[DFT (r2SCAN)] Pb2Sc2Se5 in P-3m1, ordered, space group P-3m1, 29% unlike pairs: calculated band gap = 0.49 eV
[DFT (r2SCAN)] vacancy-ordered double perovskite caesium hexachlorogermanate: calculated band gap = 2.59 eV